Q: What does r2SCAN+rVV10 give for GeAsSe (001) on top of Ca4P2O (001)?
A: The work of separation is 0.500 J/m^2, the shortest distance across the interface is 3.07 Å and the interface dipole barrier is 0.839 eV.

Task: estimate the r2SCAN+rVV10 with HSE06 band edges result for Fm-3m BaF2(111) on Fm-3m CaF2(111).
Answer: valence band offset ΔEv (positive if lower in CaF2) 0.425 eV and conduction band offset ΔEc (positive if lower in CaF2) -0.232 eV

Q: What does r2SCAN+rVV10 give for CdTe (110) on top of PdS (101)?
A: The work of separation is 1.02 J/m^2, the shortest distance across the interface is 2.57 Å and the interface dipole barrier is -0.627 eV.

Task: estimate the r2SCAN+rVV10 result for P6/mmm HfB2(0001) on R-3m GeSb2Te4(0001) (remark: this method failed a lab check: work of separation).
Answer: work of separation 2.61 J/m^2